Computed values

triclinic InSeO3F (#2), (0 0 1) slab, 19.6 Å film by WC → theoretical smallest direct gap 3.382 eV